First-principles data

PBEsol run on Ti3GaC in C2/m finished: Debye temperature derived from elastic moduli = 577.1 K
PBEsol run on monoclinic LiRuBi₂O₆ in No. 14 (remark: not the ground state) finished: mean density of states in a window of roughly ±0.4 eV centred on EF = 0.344 states/eV per atom, DOS spin polarization near EF = -7.82 %, maximum local spin moment = 1.333 Bohr magnetons
vdW-DF-C09 run on cubic ZrCoNiSn in No. 216, Ir replacing Co, 1 out of 8 finished: mean density of states in a window of roughly ±0.4 eV centred on EF = 0.905 states/eV per atom
SCAN+rVV10 run on HfTi2O in Cmmm, (100) surface, 6.9 Å film finished: WF = 4.1 eV
r2SCAN run on B20 PdAl, Ge replacing Al, 1 out of 16 (remark: doubtful) finished: substitution energy = 1.0 eV
r2SCAN run on rhombohedral B₆C in No. 166, Ga replacing C, Ga doping level: 12.5% finished: a = 5.549 Å, c-axis lattice parameter = 12.28 Å, average distance from the impurity site to the 3 nearest atoms = 2.077 Å, change in average atomic volume = 0.796 %
PBEsol+DMFT run on tetragonal TiNbWAl (110) in No. 99, d_slab = 6.9 Å finished: maximum long-time d-shell magnetic moment in the paramagnetic phase = 0.179 Bohr magnetons, maximum instantaneous local moment of a d shell = 1.774 Bohr magnetons, effective mass enhancement = 1.107
vdW-DF-cx run on Al3BN2P2 in P3m1, (11-20) surface, 6.6 Å film finished: E_vac − E_VBM = 5.1 eV
LDA run on cubic TiMnIrZn (110) in No. 216, d_slab = 4.2 Å (remark: doubtful) finished: total magnetic moment per atom = 0.7 μB/atom
vdW-DF2 run on monoclinic TaMo₃S₄Te₄ in No. 6, Bi replacing Te (site 3 of 4), 1 out of 8 finished: mean density of states in a window of roughly ±0.4 eV centred on EF = 0.303 states/eV per atom
PBEsol+DMFT run on monoclinic Ni₃AgSn₂Sb (010) in No. 8, d_slab = 6.2 Å finished: maximum long-time d-shell magnetic moment in the paramagnetic phase = 0.083 Bohr magnetons, maximum instantaneous local moment of a d shell = 0.970 Bohr magnetons, effective mass enhancement = 1.281
LDA run on delafossite YCuO₂ in No. 166, P replacing O, 1 out of 26 finished: net spin magnetic moment per cell = 1 Bohr magnetons, maximum local spin moment = 0.579 Bohr magnetons
HSE06 run on rhombohedral CoPd₂PtSe₆ in No. 148 finished: cell volume per atom = 19 Å^3/atom
AM05 run on LiNbO3-type ZnGeO3 in R3c, Si substituting for Ge, 1 in 8 finished: calculated maximum gap around the Fermi energy = 2.002 eV, calculated gap between the highest occupied and lowest unoccupied levels = 2.002 eV
r2SCAN run on BaPt2Ga2 in I4/mmm, neutral Ga vacancy, 25-atom cell, from the pure elements finished: formation energy E_f = 1.5 eV
PBE0@PBE run on hafnon (hafnium silicate) finished: calculated band gap = 8.2 eV; vs experiment: HfSiO4 (amorphous): band gap 6.0 eV